Computed values

MgTiO₃/Si | dielectric-dependent PBE0 (remark: a learned potential made the glass; this method failed its lab check) | calculated insulator bandgap E_g: 5.236 eV
amorphous Mg0.8Nd0.2O1.1 on GaN | dielectric-dependent PBE0 (remark: a learned potential made the glass; 4f levels left out) | calculated insulator bandgap E_g: 5.478 eV
amorphous Al0.6Si0.4O0.68N0.68 on 4H-SiC | dielectric-dependent PBE0 (remark: a learned potential made the glass) | calculated insulator bandgap E_g: 5.521 eV
Ge₀.₈B₀.₂O₁.₉/GaN | dielectric-dependent PBE0 (remark: a learned potential made the glass) | calculated insulator bandgap E_g: 7.329 eV